Crystal; System; Method; Remark; Transition-state energy for polarization switching, relative to the initial polar state [meV per formula unit]
polar Pca2₁ phase of Hf0.5Zr0.5O2 with 6.25 cat.% Ce; (111)-oriented film at -3% biaxial strain, single Hf15Zr15Ce2O64 special quasirandom structure, lowest unconstrained polarization-switching path found for 32 formula units; r²SCAN; "not checked against measurements; the path passes a structure below both polar states"; 7.9